Calculated properties

At the r2SCAN+rVV10 level, a film of I4/mcm Co₂B(110) on Cmcm CaAg(010) shows a work of separation of 2.46 J/m2, a shortest interatomic distance across the interface of 2.70 Å and a work function of the film minus that of the substrate of 2.36 eV.
According to r2SCAN+rVV10 with HSE06 band edges, I-42d MgGeAs2(001) on F-43m ZnTe(100) (remark: not checked against measurements) has a valence band step from the substrate to the film of -0.38 eV and a conduction band step from the substrate to the film of -0.90 eV.
At the r2SCAN+rVV10 level, a film of I-42d CdSiAs₂(110) on Fd-3m Ge(110) shows a work of separation of 1.88 J/m2, a shortest interatomic distance across the interface of 2.42 Å and an interfacial dipole of -0.24 eV.
According to r2SCAN+rVV10, Pm-3m YAg(110) on Ia-3 Gd2O3(110) (remark: this method failed a lab check: work of separation) has a work of separation of 2.09 J/m2.